First-principles data

compound & space group & functional & K0 [GPa] \\
\hline
LiAgC2 & P-6m2, hexagonal & PBEsol & 45 \\